With DFT-r2SCAN, we obtain for Ba4 Bi1 In1 O8 [Cmmm] a pressure coefficient of the band gap dE_g/dP of 29.5 meV/GPa, a calculated hydrostatic deformation potential of the gap (dE_g/dlnV) of -2.94 eV, a calculated logarithmic volume derivative of the minimum direct bandgap of -4.86 eV and a B of 99.6 GPa.
With DFT-r2SCAN, we obtain for Mn1 O6 Pt1 Sr1 [P312] a pressure coefficient of the band gap dE_g/dP of -4.3 meV/GPa, a calculated hydrostatic deformation potential of the gap (dE_g/dlnV) of 0.41 eV, a calculated logarithmic volume derivative of the minimum direct bandgap of -0.67 eV, a d ln M/d ln V of 0.46 and a B of 96.6 GPa.
With r2SCAN+rVV10, we obtain for C18H18N8Pd [P-1] a pressure coefficient of the band gap dE_g/dP of -59.9 meV/GPa, a calculated hydrostatic deformation potential of the gap (dE_g/dlnV) of 0.79 eV, a calculated logarithmic volume derivative of the minimum direct bandgap of 0.79 eV and a B of 13.1 GPa.
With r2SCAN+rVV10, we obtain for Mg1 Mo1 O6 Te1 [P21212] a pressure coefficient of the band gap dE_g/dP of -44.3 meV/GPa, a calculated hydrostatic deformation potential of the gap (dE_g/dlnV) of 2.71 eV, a calculated logarithmic volume derivative of the minimum direct bandgap of 2.47 eV and a B of 61.2 GPa.